First-principles data

| Compound | measured | Functional | Calculated minimum direct band gap [eV] |
|---|---|---|---|
| wurtz-stannite Li2CdGeS4 | band gap = 3.15 eV | hybrid DFT (HSE06) | 3.49 |